Calculated properties

Task: estimate the DFT (PBEsol) result for a sheet of MoReSe4 (ε_biax = +1.5% in plane).
Answer: vacuum work function 4.36 eV

Task: estimate the r2SCAN meta-GGA result for a sheet of HfSe2Te2Ti (uniaxial strain ε_xx = +1.5%, x ∥ shortest lattice vector) (remark: doubtful).
Answer: vacuum work function 4.89 eV

Q: What does DFT (PBEsol) give for a sheet of ZrTiTe4 (-0.75% biaxial strain in its plane)?
A: The vacuum work function is 4.84 eV.

Task: estimate the DFT-LDA result for a sheet of VSSe (remark: doubtful).
Answer: vacuum work function 5.91 eV

Q: What does DFT (PBEsol) give for a sheet of tantalum diselenide?
A: The vacuum work function is 5.43 eV.

Q: What does PBE+U give for a sheet of CoFeO4 (ε_biax = +3% in plane) (remark: doubtful)?
A: The vacuum work function is 6.99 eV.

Q: What does DFT (PBEsol) give for a sheet of Mo2Nb2Se3Te5 (remark: doubtful)?
A: The vacuum work function is 4.77 eV.

Q: What does revPBE give for a sheet of MoNbSe4 (ε_biax = +0.75% in plane)?
A: The vacuum work function is 5.42 eV.

Task: estimate the DFT-LDA result for a sheet of ReMoO6 (remark: doubtful).
Answer: vacuum work function 6.36 eV

Task: estimate the rev-vdW-DF2 result for a sheet of ReS3SeW (+3% in-plane uniaxial strain perpendicular to the shortest lattice vector, other dimensions fixed) (remark: doubtful: the cell may not be fully relaxed).
Answer: vacuum work function 4.18 eV

Task: estimate the DFT (PBEsol) result for a sheet of CrGe2MoTe6.
Answer: vacuum work function 4.92 eV

Q: What does DFT (PBE) give for a sheet of silicon?
A: The vacuum work function is 4.59 eV.

Q: What does r2SCAN meta-GGA give for a sheet of STeTi (in the HfSTe lattice) (remark: doubtful)?
A: The vacuum work function is 5.39 eV.

Task: estimate the DFT (PBE) result for a sheet of Se4SnZr (in the ZrSnS4 lattice).
Answer: vacuum work function 5.60 eV

Task: estimate the r2SCAN meta-GGA result for a sheet of S4SnTa (ε_biax = +2% in plane).
Answer: vacuum work function 5.64 eV

Q: What does DFT (PBEsol) give for a sheet of GeS4Sb2 (ε_biax = +0.5% in plane) (remark: doubtful)?
A: The vacuum work function is 5.07 eV.

Q: What does DFT (PBEsol) give for a sheet of SeSnTe?
A: The vacuum work function is 5.13 eV.

Task: estimate the DFT (PBE) result for a sheet of HfMo2Se5Te.
Answer: vacuum work function 5.04 eV

Task: estimate the DFT (PBE) result for a sheet of VOCl.
Answer: vacuum work function 5.09 eV

Q: What does vdW-DF2 give for a sheet of SeTeW (uniaxially strained by +6% along a shortest lattice vector, transverse dimensions unchanged)?
A: The vacuum work function is 5.29 eV.

Q: What does DFT (PBE) give for a sheet of Br4CdCo (ε_biax = -1% in plane)?
A: The vacuum work function is 6.07 eV.

Q: What does DFT (PBE) give for a sheet of CdSiSeTe2 (remark: doubtful)?
A: The vacuum work function is 4.67 eV.

Q: What does DFT-LDA give for a sheet of NbS2Se2W (ε_biax = -0.75% in plane) (remark: doubtful)?
A: The vacuum work function is 5.58 eV.

Task: estimate the DFT (PBE) result for a sheet of GeInSbTe4 (in the GeBiSbTe4 lattice) (remark: doubtful).
Answer: vacuum work function 4.37 eV

Q: What does DFT (PBEsol) give for a sheet of MoS2Se2Ta?
A: The vacuum work function is 5.08 eV.

Task: estimate the revPBE result for a sheet of Nb2SSe3 (remark: doubtful).
Answer: vacuum work function 5.58 eV

Task: estimate the DFT-LDA result for a sheet of cadmium oxide.
Answer: vacuum work function 4.73 eV

Q: What does DFT (PBE) give for a sheet of zirconium diselenide (in the TiSe2 lattice) (remark: doubtful)?
A: The vacuum work function is 5.26 eV.

Task: estimate the DFT (PBE) result for a sheet of SSnTe.
Answer: vacuum work function 5.22 eV

Task: estimate the r2SCAN meta-GGA result for a sheet of Nb2PdS3Se3 (ε_biax = +4.8% in plane) (remark: doubtful).
Answer: vacuum work function 5.65 eV

Q: What does optB88-vdW give for a sheet of HfSe8Sn2Zr?
A: The vacuum work function is 6.10 eV.

Task: estimate the DFT (PBE) result for a sheet of TiSnS3Se (+1% biaxial strain in its plane) (remark: doubtful).
Answer: vacuum work function 6.12 eV